DFT results

Calculations on a (001)-oriented surface of MnGaGe in I4/mmm, No. 139 (17.2-Å-thick slab) with r2SCAN yield a net spin moment of 1.10 μ_B/atom.
With HSE06, we obtain for a neutral Sc vacancy (5-fold site) in Sc2S in P4/nmm (24-atom cell) a N(E) within ~0.4 eV of EF of 0.504 states/eV per atom.
With HSE06, we obtain for a (110)-oriented surface of CaAu3Sn3 in P21/m, No. 11 (8.0-Å-thick slab) a theoretical band gap of 0.00 eV.
With PBEsol, we obtain for Sc3CoRh2Pt6 in C2/m, No. 12 a net spin moment of 0.15 μ_B/atom.
With HSE06, we obtain for a (100)-oriented surface of Hf2Nb3C2N3 in C2/m, No. 12 (9.2-Å-thick slab) a theoretical band gap of 0.00 eV.
Calculations on magnesium at the zinc position (Mg_Zn) in ZnN6 in C2, No. 5 (site fraction 1/6) with r2SCAN yield a lattice parameter a of 11.18 Å, a lattice constant b of 5.480 Å, a c of 7.167 Å, a mean distance between the dopant and its 4 nearest neighbours of 2.083 Å and a relative change in volume per atom of 0.043 %.
Calculations on InAl3As3Sb in P3m1, No. 156 with GAM (remark: doubtful: it includes the strain energy of another functional's geometry) yield a formation enthalpy of 0.21 eV/atom.
With PBEsol, we obtain for MgHf2Ni4Al in P-3m1, No. 164 a N(E) within ~0.2 eV of EF of 0.639 states/eV per atom.